{"compound": "CH2CCCCH2 adsorbed on Co/Si-terminated CoSi2(110)", "method": "optB88-vdW//rev-vdW-DF2", "remark": "the same calculation in rev-vdW-DF2 missed its lab check", "surface binding energy of the adsorbate, Eb (negative if bound) [eV]": -3.14, "reaction energy of formation from gaseous CH4 and gaseous H2 [eV]": 5.88}
{"compound": "Co(tmeda)Cl2 adsorbed on Co/Si-terminated CoSi(100) precovered with 16.6 Si per nm²", "system": "1.56 nm² cell, tmeda: tetramethylethylenediamine", "method": "optB88-vdW//rev-vdW-DF2", "remark": "the same calculation in rev-vdW-DF2 missed its lab check on clean surfaces; the surface itself rearranges; the layer rearranges into a lower form than its reference; an adsorbed state may be short-lived", "surface binding energy of the adsorbate, Eb (negative if bound) [eV]": -3.04}
{"compound": "CHF3 adsorbate on non-crystalline HfO2 with an areal density of 6.7 OH groups per nm²", "system": "associative (non-dissociative) adsorption at 0.84 nm⁻²", "method": "RPBE-D3//r2SCAN+rVV10", "remark": "not checked against measurements; one small patch, and a learned potential made the glass", "adsorption energy, negative when adsorption is favourable [eV]": -0.46}
{"compound": "Al(CH3CH(CH2)CH3)2(iPr-amd) adsorbed on Al/Ni-terminated NiAl(110)", "system": "iPr-amd: N,N'-diisopropylacetamidinate", "method": "rev-vdW-DF2", "remark": "this method missed its lab check", "surface binding energy of the adsorbate, Eb (negative if bound) [eV]": -1.10, "formation energy relative to Al(s), CH4(g), NH3(g) and H2(g) [eV]": 9.40}
{"compound": "RuCp2 adsorbed on β-Si3N4(0001) with 6.0 NH2 and 6.0 NH per nm²", "system": "associative (non-dissociative) adsorption at 0.67 nm⁻²", "method": "HSE06-D3//r2SCAN+rVV10", "remark": "not checked against measurements", "adsorption energy, negative when adsorption is favourable [eV]": -0.62}
{"compound": "TiCl4* on m-ZrO2(001) fluorinated with 7.5 bridging F per nm²", "system": "associative (non-dissociative) adsorption at 0.93 nm⁻²", "method": "rev-vdW-DF2//r2SCAN+rVV10", "remark": "not checked against measurements", "adsorption energy, negative when adsorption is favourable [eV]": -1.56}
{"compound": "CF2 over fluorinated c-Y2O3(111) (bixbyite, 3.1 F_br per nm²)", "system": "associative (non-dissociative) adsorption at 0.52 nm⁻²", "method": "rev-vdW-DF2//r2SCAN+rVV10", "remark": "not checked against measurements; at best metastable, as a reacted form is lower in r2SCAN+rVV10", "adsorption energy, negative when adsorption is favourable [eV]": -2.06}
{"compound": "CoCp2 adsorbed on Si(100)-(2×1), with one Cl on each dimer atom", "system": "coverage 0.85 per nm², intact", "method": "RPBE-D3//r2SCAN+rVV10", "remark": "not checked against measurements; the gap nearly closes, so it's sensitive to the cell and method", "adsorption energy, negative when adsorption is favourable [eV]": -0.89}
{"compound": "VCl4 bound to hydroxylated α-Al2O3(0001), areal density of bridging OH 15.3/nm²", "system": "associative (non-dissociative) adsorption at 0.73 nm⁻²", "method": "RPBE-D3//r2SCAN+rVV10", "remark": "not checked against measurements; a bond of the surface opens", "adsorption energy, negative when adsorption is favourable [eV]": -1.66}
{"compound": "BuOH adsorbed on α-cristobalite SiO2(101) with 2.4 OSiMe3 and 2.4 OH per nm²", "system": "coverage 0.61 per nm², intact", "method": "r2SCAN+rVV10", "remark": "not checked against measurements; one of several forms of this termination", "adsorption energy, negative when adsorption is favourable [eV]": -0.90}
{"compound": "SiH2I2 adsorbed on Si-terminated NbSi2(10-12)", "method": "r2SCAN+rVV10//rev-vdW-DF2", "remark": "the same calculation in rev-vdW-DF2 missed its lab check; an adsorbate has partly split; some starts fell apart, so it may be short-lived", "surface binding energy of the adsorbate, Eb (negative if bound) [eV]": -1.60, "formation energy (gas-phase references: HI, SiH4, H2) [eV]": -3.01}
{"compound": "Mo(CO)6 adsorbed on bare monoclinic WO3(001)", "system": "coverage 0.92 per nm², intact", "method": "HSE06-D3//r2SCAN+rVV10", "remark": "not checked against measurements", "adsorption energy, negative when adsorption is favourable [eV]": -0.94}
{"compound": "TiCl4 on the unhydroxylated, clean rutile SnO2(110) slab", "system": "associative (non-dissociative) adsorption at 0.78 nm⁻²", "method": "HSE06-D3//r2SCAN+rVV10", "remark": "not checked against measurements; partly dissociated, with a bond stretched by over 18%; depends on the slab's thickness; at best metastable, as a reacted form is lower in r2SCAN+rVV10", "adsorption energy, negative when adsorption is favourable [eV]": -2.27}
{"compound": "HexSH adsorbed on bare Ru(0001)", "system": "associative (non-dissociative) adsorption at 0.99 nm⁻²", "method": "vdW-DF2", "remark": "the same calculation in r2SCAN+rVV10 missed its lab check; at best metastable, as a reacted form is lower in r2SCAN+rVV10", "adsorption energy, negative when adsorption is favourable [eV]": -1.19}
{"compound": "Ge(100)-(2×1) with one Cl on each dimer atom and adsorbed SiCl4", "system": "associative (non-dissociative) adsorption at 0.78 nm⁻²", "method": "RPA+rSE@PBEsol//r2SCAN+rVV10", "remark": "not checked against measurements", "adsorption energy, negative when adsorption is favourable [eV]": -0.28}
{"compound": "MeOH adsorbed on bare bixbyite In2O3(111)", "system": "associative (non-dissociative) adsorption at 0.56 nm⁻²", "method": "HSE06-D3//r2SCAN+rVV10", "adsorption energy, negative when adsorption is favourable [eV]": -1.05}
{"compound": "COS adsorbed on the clean Mo(110) surface", "system": "associative (non-dissociative) adsorption at 0.89 nm⁻²", "method": "r2SCAN+rVV10", "remark": "this method missed its lab check; partly dissociated, with a bond stretched by over 18%; at best metastable, as a reacted form is lower in r2SCAN+rVV10", "adsorption energy, negative when adsorption is favourable [eV]": -3.07}
{"compound": "CH3CN on the mixed aluminum/cobalt-terminated CoAl (110) surface", "method": "r2SCAN+rVV10//rev-vdW-DF2", "remark": "the same calculation in rev-vdW-DF2 missed its lab check; the slab's lower magnetic state isn't used", "surface binding energy of the adsorbate, Eb (negative if bound) [eV]": -2.52, "formation energy (gas-phase references: CH4, NH3, H2) [eV]": 1.31}
{"compound": "(1,3-cyclohexadiene)(methylcyclopentadienyl)iridium adsorbed on bare Cu(111)", "system": "associative (non-dissociative) adsorption at 0.67 nm⁻²", "method": "vdW-DF2", "remark": "the same calculation in r2SCAN+rVV10 missed its lab check", "adsorption energy, negative when adsorption is favourable [eV]": -0.56}
{"compound": "cyclo-CH(CH3)CH2CH2CH2CH2 adsorption structure on Pt(111)", "method": "optB88-vdW//rev-vdW-DF2", "remark": "the same calculation in rev-vdW-DF2 missed its lab check", "surface binding energy of the adsorbate, Eb (negative if bound) [eV]": -0.89, "reaction energy of formation from gaseous CH4 and gaseous H2 [eV]": 3.14}
{"compound": "BuSH adsorbed on bare α-MoO3(010)", "system": "associative (non-dissociative) adsorption at 0.77 nm⁻²", "method": "HSE06-D3//r2SCAN+rVV10", "remark": "not checked against measurements; the gap nearly closes, so it's sensitive to the cell and method", "adsorption energy, negative when adsorption is favourable [eV]": -0.46}
{"compound": "Si(CH3)3(OC(CH3)(CHC(CH3)(O))) adsorbed on the Ir(111) surface", "method": "RPBE//rev-vdW-DF2", "remark": "the same calculation in rev-vdW-DF2 missed its lab check", "surface binding energy of the adsorbate, Eb (negative if bound) [eV]": 0.27, "formation energy relative to CH4(g), H2O(g), SiH4(g) and H2(g) [eV]": 7.34}
{"compound": "CH3NCCH2 adspecies on the Si-terminated (011) surface of IrSi (cell axes b < a < c)", "method": "r2SCAN+rVV10//rev-vdW-DF2", "remark": "the same calculation in rev-vdW-DF2 missed its lab check", "surface binding energy of the adsorbate, Eb (negative if bound) [eV]": -3.08, "formation energy (gas-phase references: CH4, NH3, H2) [eV]": 2.61}
{"compound": "CO adsorbed on Si0.5Ge0.5(100)-(2×1), with one Cl on each dimer atom", "system": "coverage 0.82 per nm², intact", "method": "HSE06-D3//r2SCAN+rVV10", "remark": "not checked against measurements; one random arrangement of the alloy", "adsorption energy, negative when adsorption is favourable [eV]": -0.12}